Cd2MgSe3 (Immm) was studied in LAK (remark: doubtful: it includes the strain energy of another functional's geometry), where its E_f equals -0.85 eV/atom.